Computed values

* Sc2Fe4SiGeC2 in Amm2: r2SCAN bulk modulus B 194 GPa